Simulation summary

Formula, Symmetry, Functional, Density of states N(E) averaged over approximately EF ± 0.2 eV [states/eV per atom], Mean Fermi velocity ⟨vF⟩ [10⁵ m/s], Arithmetic mean of the Voigt and Reuss shear moduli [GPa], VRH-averaged elastic modulus E [GPa], Elastic stiffness c11 [GPa], Elastic stiffness c12 [GPa]
Cu2Nb, I4/mmm, r²SCAN, 0.701, 5.765, 56.59, 152.6, 225.7, 136.1